Computed values

a tunnelling model on HSE06+SOC gives B for Si in plane 4 (site 4, with 4 Si as neighbours) at a contact of amorphous Ti0.50Si0.50 on Si, sample 9 a base-10 logarithm of the contact resistivity in Ω·cm² of -8.94.
a tunnelling model on r2SCAN (VASP, relaxed, spin orbit: False) gives the indium dopant replacing silicon at site 1 of atomic plane 2 (coordinated by 4 Si) at the interface between silicon and amorphous Ti0.33Si0.67, sample 2 a base-10 logarithm of the contact resistivity in Ω·cm² of -9.11.
a tunnelling model on HSE06+SOC gives the antimony dopant replacing silicon at site 1 of atomic plane 2 (coordinated by 4 Si) at the interface between silicon and amorphous Co0.50Si0.50, sample 4 a base-10 logarithm of the contact resistivity in Ω·cm² of -9.10.
a tunnelling model on r2SCAN (VASP, relaxed) predicts that the arsenic dopant replacing silicon at site 4 of atomic plane 3 (coordinated by 4 Si) at the interface between silicon and amorphous Ti0.50Si0.50, sample 14 has a base-10 logarithm of the contact resistivity in Ω·cm² of -9.32.
a tunnelling model on r2SCAN (VASP, relaxed) predicts that the gallium dopant replacing silicon at site 1 of atomic plane 2 (coordinated by 4 Si) at the interface between silicon and amorphous Ti0.50Si0.50, sample 1 has a base-10 logarithm of the contact resistivity in Ω·cm² of -8.74.
a tunnelling model on HSE06+SOC predicts that the Sb dopant occupying Si site 1 in plane 1 of an amorphous Ni0.50Si0.50 contact to Si (1 Ni and 3 Si nearest neighbors, sample 4) has a base-10 logarithm of the contact resistivity in Ω·cm² of -8.84.
a tunnelling model on r2SCAN (VASP, relaxed) gives Se for Si in plane 3 (site 1, with 1 Ge and 3 Si as neighbours) at a contact of amorphous Ti0.33(Si,Ge)0.67 on Si0.5Ge0.5, sample 3 a base-10 logarithm of the contact resistivity in Ω·cm² of -9.50.
a tunnelling model on HSE06+SOC predicts that Al for Si in plane 4 (site 4, with 4 Si as neighbours) at a contact of amorphous Ti0.50Si0.50 on Si, sample 9 has a base-10 logarithm of the contact resistivity in Ω·cm² of -9.03.
a tunnelling model on r2SCAN (VASP, relaxed) gives P for Si in plane 3 (site 2, with 1 Ge and 3 Si as neighbours) at a contact of amorphous Ti0.50(Si,Ge)0.50 on Si0.5Ge0.5, sample 4 a base-10 logarithm of the contact resistivity in Ω·cm² of -9.18.
a tunnelling model on r2SCAN (VASP, unrelaxed) predicts that sample 3 of Si0.5Ge0.5 contacted by amorphous Ti0.33(Si,Ge)0.67 with the Si atom at site 1 of plane 4 (adjacent to 2 Ge and 2 Si) replaced by Ga has a base-10 logarithm of the contact resistivity in Ω·cm² of -9.42.
a tunnelling model on r2SCAN (VASP, relaxed, spin orbit: False) predicts that Sb in a void of the film (site 1, with 3 Ti and 5 Si as neighbours) at a contact of amorphous Ti0.50Si0.50 on Si, sample 11 has a base-10 logarithm of the contact resistivity in Ω·cm² of -9.26.
a tunnelling model on HSE06+SOC predicts that wide sample 3 of the Si0.5Ge0.5/amorphous Ti0.50(Si,Ge)0.50 interface with Sb in place of Si at site 1 of layer 5 (surrounded by 3 Ge and 1 Si) has a base-10 logarithm of the contact resistivity in Ω·cm² of -9.25.
a tunnelling model on r2SCAN (VASP, relaxed) gives P for Si in plane 2 (site 1, with 1 Ti and 4 Si as neighbours) at a contact of amorphous Ti0.50Si0.50 on Si, sample 11 a base-10 logarithm of the contact resistivity in Ω·cm² of -9.30.
a tunnelling model on HSE06+SOC gives the Sn dopant occupying void site 2, surrounded by 2 Ti and 6 Si atoms, in the film of amorphous-Ti0.33Si0.67-on-Si contact sample 3 a base-10 logarithm of the contact resistivity in Ω·cm² of -9.00.
a tunnelling model on r2SCAN (VASP, relaxed) gives S for Si in plane 4 (site 6, with 4 Si as neighbours) at a contact of amorphous Ti0.50Si0.50 on Si, wide sample 8 a base-10 logarithm of the contact resistivity in Ω·cm² of -9.40.
a tunnelling model on r2SCAN (VASP, relaxed) predicts that the C dopant occupying Si site 11 in the amorphous Ti0.50Si0.50 contact film on Si (wide sample 5, neighboring atoms: 4 Ti and 3 Si) has a base-10 logarithm of the contact resistivity in Ω·cm² of -9.08.
a tunnelling model on r2SCAN (VASP, unrelaxed) gives In for Ge in plane 1 (site 7, with 3 Ti, 2 Ge and 1 Si as neighbours) at a contact of amorphous Ti0.50(Si,Ge)0.50 on Si0.5Ge0.5, wide sample 3 a base-10 logarithm of the contact resistivity in Ω·cm² of -9.08.
a tunnelling model on r2SCAN (our DFT code, on VASP's structure) gives the arsenic dopant replacing germanium at site 1 of atomic plane 3 (coordinated by 4 Ge) at the interface between germanium and amorphous Ti0.50Ge0.50, sample 2 a base-10 logarithm of the contact resistivity in Ω·cm² of -9.56.
a tunnelling model on r2SCAN (our DFT code, on VASP's structure) gives B for Si in plane 4 (site 1, with 4 Si as neighbours) at a contact of amorphous Co0.50Si0.50 on Si, sample 3 a base-10 logarithm of the contact resistivity in Ω·cm² of -9.47.
a tunnelling model on HSE06+SOC gives the tin dopant replacing silicon at site 3 of atomic plane 3 (coordinated by 4 Si) at the interface between silicon and amorphous Co0.50Si0.50, sample 2 a base-10 logarithm of the contact resistivity in Ω·cm² of -8.51.
a tunnelling model on r2SCAN (VASP, relaxed, k points: 3) predicts that As replacing Ge on the amorphous side of the Ti0.50(Si,Ge)0.50/Si0.5Ge0.5 contact (site 24 of wide sample 6, 7-fold Ti coordination) has a base-10 logarithm of the contact resistivity in Ω·cm² of -8.84.
a tunnelling model on HSE06 (VASP, unrelaxed) predicts that sample 10 of Si0.5Ge0.5 contacted by amorphous Ti0.50(Si,Ge)0.50 with the Si atom at site 1 of plane 2 (adjacent to 3 Ge and 1 Si) replaced by S has a base-10 logarithm of the contact resistivity in Ω·cm² of -9.37.
a tunnelling model on r2SCAN (our DFT code, on VASP's structure) gives C replacing Ge on the amorphous side of the Ti0.50(Si,Ge)0.50/Si0.5Ge0.5 contact (site 24 of wide sample 6, 7-fold Ti coordination) a base-10 logarithm of the contact resistivity in Ω·cm² of -8.91.
a tunnelling model on HSE06+SOC gives P for Si in plane 4 (site 2, with 4 Si as neighbours) at a contact of amorphous Co0.50Si0.50 on Si, sample 1 a base-10 logarithm of the contact resistivity in Ω·cm² of -9.27.
a tunnelling model on r2SCAN (VASP, relaxed) predicts that the indium dopant replacing silicon at site 1 of atomic plane 4 (coordinated by 4 Si) at the interface between silicon and amorphous Pt0.50Si0.50, sample 1 has a base-10 logarithm of the contact resistivity in Ω·cm² of -9.36.
a tunnelling model on HSE06+SOC gives the Se dopant occupying Si site 2 in the amorphous Ti0.50Si0.50 contact film on Si (wide sample 3, neighboring atoms: 4 Ti and 2 Si) a base-10 logarithm of the contact resistivity in Ω·cm² of -9.27.
a tunnelling model on HSE06+SOC predicts that the B-doped a-Ti0.33(Si,Ge)0.67/Si0.5Ge0.5 contact (sample 1, dopant on Ge site 3 in plane 2, with 1 Ge and 3 Si neighbors) has a base-10 logarithm of the contact resistivity in Ω·cm² of -9.38.